Calculated properties

At the LDA level, SiH3Br in Cmc21 (at 4 GPa) (remark: doubtful: it relaxed to a cell whose proportions differ from the given one's by over 8%) shows a calculated bandgap of 3.42 eV.

At the vdW-DF3-opt1 level, YAg2Si2 in I4/mmm shows a ΔEf of -0.44 eV atom⁻¹.

According to MS-B86bl, V2CGe MAX phase (at 3 GPa) has a density of electronic states g(E) within roughly 0.2 eV on either side of the Fermi level of 0.571 states/eV per atom.

According to MS2, ZnAu3 in Pm-3m has a ΔEf of -0.14 eV atom⁻¹.

According to SCAN, L12 Ru3Nb (ε_[001] = +1%, uniaxial) has a density of electronic states g(E) within roughly 0.2 eV on either side of the Fermi level of 1.009 states/eV per atom, a Fermi-surface average of vF of 5.186 10⁵ m/s, an elastic strain energy of 0.903 meV atom⁻¹ and a longitudinal stress in uniaxial tension (+) or compression (−) of 2.812 GPa.

According to HSE06, Ag2CaSiSe3S in P1 has a ΔEf of -0.83 eV atom⁻¹.

According to r2SCAN, MoZn2 in R-3m (on the lattice of MoPd2) has an average nearest-neighbor distance ⟨dNN⟩ of 2.751 angstrom and an average of the 12 shortest interatomic distances from the Zn site of 2.768 angstrom.

At the PBEsol level, BaEu4Cd in P4/mmm shows a magnetic moment of 5.03 μB/atom.

At the SCAN level, CoTi6Se2 in P-62m shows a density of electronic states g(E) within roughly 0.2 eV on either side of the Fermi level of 0.648 states/eV per atom.

At the WC level, Zn2Au2La in I4/mmm shows a volume of 20.5 A^3/atom.

According to BEEF-vdW, TiCoGe in P63/mmc (remark: without LO-TO splitting) has a maximum zone-center phonon frequency (no LO-TO splitting) of 339 1/cm.

At the WC level, MoSi2-type Pd2Hf shows a volume of 16.5 A^3/atom.